First-principles data

LiCuSi in Pnma, orthorhombic / r2SCAN / magnetization M 0.00 Bohr magnetons per atom
SnGeO4 in P21/c / r2SCAN / magnetization M 0.00 Bohr magnetons per atom
Zn₂Be₁₁S₁₂ in I-4m2, tetragonal / r2SCAN / magnetization M 0.00 Bohr magnetons per atom
Ta₄CN₃ in P-3m1, trigonal / PBEsol / magnetization M 0.00 Bohr magnetons per atom
TlGeTaO₅ in Pna2₁, orthorhombic / r2SCAN / magnetization M 0.00 Bohr magnetons per atom
Ta3V5O20 in P1 / r2SCAN+U / magnetization M 0.00 Bohr magnetons per atom
Ca₃MgGe₂Te₂O₁₄ in C2/m, monoclinic / HSE06 / magnetization M 0.00 Bohr magnetons per atom
BaTiO(BO₃)F in P6₃, hexagonal / r2SCAN / magnetization M 0.00 Bohr magnetons per atom
BaNbF₇ in P2₁/m, monoclinic / r2SCAN+rVV10 / magnetization M 0.00 Bohr magnetons per atom
vanadium(II) fluoride (VF₂) in Pbcn, orthorhombic / HSE06 / magnetization M 0.00 Bohr magnetons per atom
GaAl3P4 in P3m1 / r2SCAN+rVV10 / magnetization M 0.00 Bohr magnetons per atom
Lu2Sc4SiS5 in Cmcm / r2SCAN / magnetization M 0.00 Bohr magnetons per atom